{"compound": "Ca3SiAs4", "space_group": "No. 62", "method": "r²SCAN shifted to the HSE06 gap", "calculated onset above band gap [eV]": 0.13, "onset of direct absorption at 10 per μm [eV]": 2.01, "direct absorption at 589 nm [per μm]": 19, "efficiency of an ideal solar cell 0.5 μm thick by direct absorption [%]": 24.0}
{"compound": "Rb2Li2RhO4 (rubidium lithium rhodium oxide)", "space_group": "No. 12", "method": "r²SCAN shifted to the HSE06 gap", "calculated onset above band gap [eV]": 0.06, "onset of direct absorption at 10 per μm [eV]": 1.68, "direct absorption at 589 nm [per μm]": 26, "efficiency of an ideal solar cell 0.5 μm thick by direct absorption [%]": 25.4}
{"compound": "HgWCl4", "space_group": "P-1", "method": "r²SCAN+U+rVV10 shifted to the HSE06 gap", "calculated onset above band gap [eV]": 0.05, "onset of direct absorption at 10 per μm [eV]": 2.48, "direct absorption at 589 nm [per μm]": 0.00, "efficiency of an ideal solar cell 0.5 μm thick by direct absorption [%]": 15.7}
{"compound": "C26H34N4", "space_group": "P-1", "method": "r²SCAN+rVV10 shifted to the HSE06 gap", "calculated onset above band gap [eV]": 0.00, "onset of direct absorption at 10 per μm [eV]": 3.84, "direct absorption at 589 nm [per μm]": 0.00, "efficiency of an ideal solar cell 0.5 μm thick by direct absorption [%]": 15.5}
{"compound": "C17H14CuN3S", "space_group": "P-1", "method": "r²SCAN+rVV10 shifted to the HSE06 gap", "calculated onset above band gap [eV]": 0.01, "onset of direct absorption at 10 per μm [eV]": 3.84, "direct absorption at 589 nm [per μm]": 0.00, "efficiency of an ideal solar cell 0.5 μm thick by direct absorption [%]": 18.5}
{"compound": "Sr3GeCl2", "space_group": "Immm", "method": "r²SCAN+rVV10 shifted to the HSE06 gap", "calculated onset above band gap [eV]": 0.09, "onset of direct absorption at 10 per μm [eV]": 1.43, "direct absorption at 589 nm [per μm]": 24, "efficiency of an ideal solar cell 0.5 μm thick by direct absorption [%]": 9.5}
{"compound": "Rb5TaTl2As4 (rubidium tantalum thallium arsenide)", "space_group": "No. 62", "method": "r²SCAN+rVV10 shifted to the HSE06 gap", "calculated onset above band gap [eV]": 0.05, "onset of direct absorption at 10 per μm [eV]": 2.20, "direct absorption at 589 nm [per μm]": 0.00, "efficiency of an ideal solar cell 0.5 μm thick by direct absorption [%]": 19.4}
{"compound": "LiHgPaCl6 (lithium mercury protactinium chloride)", "space_group": "No. 163", "method": "r²SCAN+rVV10 shifted to the HSE06 gap", "calculated onset above band gap [eV]": 0.28, "onset of direct absorption at 10 per μm [eV]": 2.36, "direct absorption at 589 nm [per μm]": 0.26, "efficiency of an ideal solar cell 0.5 μm thick by direct absorption [%]": 8.5}
{"compound": "RbFe2S3", "space_group": "Cmcm", "method": "r²SCAN shifted to the HSE06 gap", "calculated onset above band gap [eV]": 0.07, "onset of direct absorption at 10 per μm [eV]": 2.59, "direct absorption at 589 nm [per μm]": 0.00, "efficiency of an ideal solar cell 0.5 μm thick by direct absorption [%]": 12.2}
{"compound": "AcBiOSe2", "space_group": "P4/nmm", "method": "r²SCAN shifted to the HSE06 gap + spin-orbit coupling", "calculated onset above band gap [eV]": 0.04, "onset of direct absorption at 10 per μm [eV]": 1.16, "direct absorption at 589 nm [per μm]": 66, "efficiency of an ideal solar cell 0.5 μm thick by direct absorption [%]": 13.4}
{"compound": "Ti2CuLa5O7S5", "space_group": "No. 62", "method": "r²SCAN shifted to the HSE06 gap", "calculated onset above band gap [eV]": 0.15, "onset of direct absorption at 10 per μm [eV]": 2.67, "direct absorption at 589 nm [per μm]": 0.00, "efficiency of an ideal solar cell 0.5 μm thick by direct absorption [%]": 10.7}
{"compound": "K2ZnSn2Se6 (potassium zinc tin selenide)", "space_group": "No. 130", "method": "r²SCAN+rVV10 shifted to the HSE06 gap", "calculated onset above band gap [eV]": 0.21, "onset of direct absorption at 10 per μm [eV]": 3.10, "direct absorption at 589 nm [per μm]": 0.00, "efficiency of an ideal solar cell 0.5 μm thick by direct absorption [%]": 8.2}